crystal  symmetry  case  functional  remark  result
Mg₂ZnP₂  P3m1  cobalt substituting for magnesium, lattice site 1a (0 0 0), growth environment most favourable for its incorporation  r2SCAN with HSE06 band edges  further charges may be stable  defect formation energy at the valence band maximum (q = +3) 1.01 eV; defect formation energy at the valence band maximum (q = +2) 0.84 eV; defect formation energy at the valence band maximum (q = +1) 0.96 eV; defect formation energy at the valence band maximum (q = 0) 1.07 eV; defect formation energy at the valence band maximum (q = -1) 2.19 eV; defect formation energy at the valence band maximum (q = -2) 4.18 eV
zirconium oxysulfide  P2₁3  native oxygen interstitial, growth conditions giving the lowest defect formation energy  r2SCAN with HSE06 band edges  -  defect formation energy at the valence band maximum (q = +2) 1.82 eV; defect formation energy at the valence band maximum (q = +1) 2.19 eV; defect formation energy at the valence band maximum (q = 0) 2.76 eV; defect formation energy at the valence band maximum (q = -1) 5.91 eV; defect formation energy at the valence band maximum (q = -2) 8.26 eV
Ga(IO3)3  P63  Cl on O's site, site 6c at 0.05 0.22 0.89, in equilibrium with the phases into which the crystal would decompose  r2SCAN with HSE06 band edges  -  defect formation energy at the valence band maximum (q = +1) -0.16 eV; defect formation energy at the valence band maximum (q = 0) 2.70 eV; defect formation energy at the valence band maximum (q = -1) 5.71 eV
AgBi₄F₁₃  I-4  strontium substituting for silver, growth conditions giving the lowest defect formation energy  r2SCAN with HSE06 band edges  further charges may be stable  defect formation energy at the valence band maximum (q = +1) -2.18 eV; defect formation energy at the valence band maximum (q = 0) 2.07 eV